DFT results

Q: What does PBE+U give for a sheet of FeBrCl?
A: The magnetization M is 1.33 μB per atom.

Task: estimate the PBEsol result for Fe2Ru3Ni3 [Pmmm] (+2.4% uniaxial strain along [010], other dimensions held).
Answer: magnetization M 0.80 μB per atom

Q: What does r²SCAN give for LaMn₂Si₂ [I4/mmm, No. 139]?
A: The magnetization M is 0.86 μB per atom.
When it is measured, the saturation moment per atom is 0.616 μB (ThCr2Si2 type, powder, 4.2 K, at 20 kOe, Faraday method).

Task: estimate the LDA result for VReS₃Te [P3m1, No. 156].
Answer: magnetization M 0.07 μB per atom